Calculated properties

According to PBEsol on rescaled r2SCAN geometries, helium interstitial migration in tungsten disilicide (I4/mmm) (remark: not checked against measurements) has a migration energy Em within the (001) plane excluding ZPE of 0.69 eV and a ZPE-corrected (001) in-plane migration barrier (ZPE from r2SCAN) of 0.63 eV.